At the r2SCAN+rVV10 level, BiTe2 (P-1) (no spin) shows a density of 7.41 g cm⁻³ and an E_coh per atom of 2.71 eV per atom.
According to r2SCAN+rVV10, Ta2S5 (P21/m) has a density of 6.34 g cm⁻³, an energy above the lowest-energy combination of other phases of 29 meV/atom, an E_coh per atom of 5.62 eV per atom and a DOS at EF of 0.16 per eV per atom.
According to DFT (r2SCAN), SnBaSb2S6 (P63/mmc) has a density of 4.14 g cm⁻³, an energy above the lowest-energy combination of other phases of 86 meV/atom and an E_coh per atom of 3.57 eV per atom.
According to r2SCAN+U, Ni5Sr5NaO15 (P1) has a density of 5.19 g cm⁻³.
According to DFT (r2SCAN), W2CuO6 (Pmma) has a density of 7.24 g cm⁻³, an energy above the lowest-energy combination of other phases of 42 meV/atom, an E_coh per atom of 6.11 eV per atom and a DOS at EF of 0.11 per eV per atom.
According to r2SCAN+rVV10, Al2MgTe4 (I-4) has a density of 4.33 g cm⁻³, an energy above the lowest-energy combination of other phases of -19 meV/atom and an E_coh per atom of 3.45 eV per atom.
At the DFT (r2SCAN) level, Zn2InNbN4 (Pmn21) shows a density of 6.18 g cm⁻³ and an E_coh per atom of 4.36 eV per atom.
At the DFT (r2SCAN) level, AlY2Si2 (Immm) shows a density of 4.26 g cm⁻³, an energy above the lowest-energy combination of other phases of -6 meV/atom, an E_coh per atom of 5.02 eV per atom and a DOS at EF of 0.45 per eV per atom.
At the r2SCAN+rVV10 level, Cu3Ni9Ge10Si2 (P3) shows a density of 8.10 g cm⁻³, an energy above the lowest-energy combination of other phases of 242 meV/atom, an E_coh per atom of 4.46 eV per atom and a DOS at EF of 0.41 per eV per atom.
According to DFT (r2SCAN), LiMnSe2 (Pbcn) has a density of 4.97 g cm⁻³, an energy above the lowest-energy combination of other phases of 36 meV/atom, an E_coh per atom of 3.46 eV per atom and a DOS at EF of 0.22 per eV per atom.
At the DFT (r2SCAN) level, Be4AlO4N (R-3m) shows a density of 3.22 g cm⁻³, an energy above the lowest-energy combination of other phases of 77 meV/atom and an E_coh per atom of 6.13 eV per atom.
According to DFT (r2SCAN), GaCu2 (P21/m) (no spin) has a density of 8.72 g cm⁻³, an E_coh per atom of 3.64 eV per atom and a DOS at EF of 0.265 per eV per atom.
According to r2SCAN+U, monoclinic Mo9O26 (P2/c) has a density of 4.24 g cm⁻³ and an energy above the lowest-energy combination of other phases of -1 meV/atom.
Experiment gives CoS (P63/mmc) a cohesive energy of 805 kJ/mol (heats of formation). Experiment gives CoS (phase not stated) a density of 5.45 g/cm³ (described as amorphous powder). According to r2SCAN+rVV10, CoS (P4/nmm) has a density of 4.82 g cm⁻³, an energy above the lowest-energy combination of other phases of 144 meV/atom, an E_coh per atom of 4.37 eV per atom and a DOS at EF of 0.53 per eV per atom.
At the r2SCAN+rVV10 level, GaCuGe2P4 (Pc) (no spin) shows a density of 4.36 g cm⁻³ and an E_coh per atom of 3.92 eV per atom.
At the OFR2 level, tetragonal Fe2As (P4/nmm) shows a density of 7.93 g cm⁻³ and a DOS at EF of 0.71 per eV per atom.
At the DFT (r2SCAN) level, CoNiCu4K2S5 (I-4m2) shows a density of 4.42 g cm⁻³, an energy above the lowest-energy combination of other phases of 35 meV/atom, an E_coh per atom of 3.80 eV per atom and a DOS at EF of 0.33 per eV per atom.
At the DFT (r2SCAN) level, GaScO2 (P-3) shows a density of 4.72 g cm⁻³, an energy above the lowest-energy combination of other phases of 125 meV/atom, an E_coh per atom of 5.87 eV per atom and a DOS at EF of 0.08 per eV per atom.
According to r2SCAN+rVV10, CBi2 (Pc) has a density of 9.09 g cm⁻³, an energy above the lowest-energy combination of other phases of 29 meV/atom, an E_coh per atom of 4.24 eV per atom and a DOS at EF of 0.08 per eV per atom.
According to DFT (r2SCAN), PbNi2Gd3 (Pnma) has a density of 8.92 g cm⁻³, an energy above the lowest-energy combination of other phases of 154 meV/atom, an E_coh per atom of 4.37 eV per atom and a DOS at EF of 0.71 per eV per atom.
According to r2SCAN+rVV10, Nb4P3N (P-6m2) has a density of 6.80 g cm⁻³, an energy above the lowest-energy combination of other phases of 97 meV/atom, an E_coh per atom of 6.42 eV per atom and a DOS at EF of 0.22 per eV per atom.
As measured, Mg0.5AlB14 (alloy, MgAlB14 type, orthorhombic, Imma) has a density of 2.6 g/cm³. According to DFT (r2SCAN), Al2MgB28 (P1) has a density of 2.61 g cm⁻³, an energy above the lowest-energy combination of other phases of -44 meV/atom and an E_coh per atom of 5.99 eV per atom.
According to DFT (r2SCAN), Zr3N2 (R-3c) has a density of 6.93 g cm⁻³, an energy above the lowest-energy combination of other phases of 31 meV/atom, an E_coh per atom of 6.91 eV per atom and a DOS at EF of 0.38 per eV per atom.
According to r2SCAN+rVV10, InAgI2 (P-421m) has a density of 5.15 g cm⁻³, an energy above the lowest-energy combination of other phases of 163 meV/atom and an E_coh per atom of 2.46 eV per atom.